Simulation summary

Within PET-OMat-S (machine-learned potential), Cu₃Ag₅ (space group P4/mmm, no. 123) (uniaxial strain ∥ [110]: -0.75%) is found to have a lowest optical phonon at the zone centre (negative if imaginary) of 45.03 cm⁻¹.
Within DFT-PBEsol, SrBaRbO₆Br (space group R3m, no. 160) is found to have a lowest optical phonon at the zone centre (negative if imaginary) of 85.00 cm⁻¹.
Ni₄RhTa (space group F4̄3m, no. 216) (+0.75% (001) biaxial strain) was studied in SevenNet-0 (machine-learned potential), where its lowest optical phonon at the zone centre (negative if imaginary) equals -34.41 cm⁻¹.
Within DFT-PBEsol, PdRb₂Se₂ (space group Immm, no. 71) is found to have a lowest optical phonon at the zone centre (negative if imaginary) of 53.60 cm⁻¹, a mean lattice thermal conductivity at 300 K of 1.872 W/(m K) and a mean lattice thermal conductivity at 300 K with a single isotope of each element of 1.893 W/(m K).